* Al2AsP (space group R3m, No. 160): PET-OMAD-S (machine-learned potential) lowest optical phonon at the zone centre (negative if imaginary) 80.83 cm⁻¹
* B2 YRh (space group Pm-3m): PET-OMat-S (machine-learned potential) (remark: without LO-TO splitting) highest zone-center phonon frequency 136 cm-1
* HfZrNb2O8 (space group P-4m2), -3% biaxial strain in the (001) plane: DFT-r2SCAN (remark: doubtful) density of states within about 0.4 eV of the Fermi level 0.540 states/eV per atom
* La2TiGaO6 (space group P4/mmm): MACE-MPA-0 (machine-learned potential) elastic constant C44 81.96 GPa
* CoP6Te2 (space group P-62m, No. 189): DFT-PBEsol volume 19 Å³/atom
* CrFeCo6Si8 (space group R3, No. 146): DFT-PBEsol (remark: doubtful) density of states within about 0.4 eV of the Fermi level 0.714 states/eV per atom, spin polarisation near the Fermi level -17.83 %
* TiMoN (space group Imma, No. 74): DFT-r2SCAN density of states within about 0.4 eV of the Fermi level 0.549 states/eV per atom
* CoZrP2 (space group P4/nmm, No. 129): SevenNet-0 (machine-learned potential) volume 14 Å³/atom